{"compound": "Co2NiAl4 (11-20) surface", "space_group": "R3m", "system": "thickness t = 5.4 Å", "method": "r²SCAN", "net magnetization [μB per atom]": 0.43}
{"compound": "ScIn7N8", "space_group": "C2/m", "system": "neutral N monovacancy (site 1 of 4), 32 atoms per supercell", "method": "HSE06", "calculated largest eigenvalue gap in the neighborhood of the Fermi level [eV]": 0.670, "calculated energy of the lowest unoccupied state relative to the highest occupied state [eV]": 0.000}
{"compound": "MnRuFeAl", "space_group": "R3m", "system": "neutral antisite Fe on the Mn sublattice, relative to the pure elements, supercell of 32 atoms", "method": "MACE-MPA-0 (machine-learned potential)", "energy of formation [eV]": 0.27}
{"compound": "Ni2PtF8 (001) surface", "space_group": "C2/m", "system": "thickness t = 4.2 Å", "method": "LDA+U", "remark": "not the ground state", "net magnetization [μB per atom]": 0.36}
{"compound": "Pb5CdS6 (100) surface", "space_group": "C2/m", "system": "thickness t = 10.1 Å", "method": "HSE06", "IP [eV]": 5.74}
{"compound": "MgSiO3 post-perovskite", "space_group": "Cmcm", "system": "Ta-for-Mg substitution, sublattice concentration 1/12", "method": "HSE06", "a [Å]": 2.683, "lattice constant b [Å]": 9.249, "c [Å]": 6.653, "average distance from the impurity site to the 8 nearest atoms [Å]": 2.269, "change in cell volume per atom [%]": 2.079}
{"compound": "SrPd2InSi (100) surface", "space_group": "P4/nmm", "system": "thickness t = 4.3 Å", "method": "HISS", "calculated electronic band gap [eV]": 0.00}
{"compound": "Hf4TiN5 (001) surface", "space_group": "I4/m", "system": "thickness t = 8.9 Å", "method": "vdW-DF3-opt2", "electron work function [eV]": 2.80}
{"compound": "NaCoF3", "space_group": "Cmcm", "method": "r²SCAN+rVV10", "calculated electronic band gap [eV]": 1.53}
{"compound": "NaCaP (110) surface", "space_group": "F-43m", "system": "thickness t = 9.5 Å", "method": "HSE06", "surface energy σ [J/m2]": 0.62}
{"compound": "La3PSe2", "space_group": "Immm", "system": "neutral La monovacancy (site 1 of 2), 30 atoms per supercell", "method": "PBEsol", "density of states N(E) averaged over approximately E_F ± 0.4 eV [states/eV per atom]": 0.408}
{"compound": "Ta2PdAl3", "space_group": "P63/mmc", "system": "(10-10) surface, 13.4 Å film", "method": "r²SCAN+SOC", "density of states N(E) averaged over approximately E_F ± 0.2 eV [states/eV per atom]": 0.530}
{"compound": "Ba2Se3 (010) surface", "space_group": "P-1", "system": "thickness t = 9.8 Å", "method": "r²SCAN", "E_vac − E_CBM [eV]": 1.84}
{"compound": "Ag4In4TeSe7", "space_group": "P1", "method": "MS0", "remark": "doubtful: it includes the strain energy of another functional's geometry", "ΔH_mix relative to AgInTe2 (P21) and AgInSe2 (P21) [meV per atom]": -0.847}
{"compound": "Sc4AuAg2In", "space_group": "R-3m", "system": "neutral antisite Au on the Sc sublattice (14-fold site), 32 atoms per supercell", "method": "r²SCAN+SOC", "density of states N(E) averaged over approximately E_F ± 0.4 eV [states/eV per atom]": 0.649}
{"compound": "TiFeO4", "space_group": "I-4m2", "system": "Os-for-Fe substitution, sublattice concentration 1/5", "method": "LDA", "remark": "doubtful", "density of states N(E) averaged over approximately E_F ± 0.4 eV [states/eV per atom]": 0.503, "spin polarization near E_F [%]": -54.74, "net spin magnetisation per cell [Bohr magnetons]": 12.17, "maximum spin magnetic moment on a single atom [Bohr magnetons]": 2.819}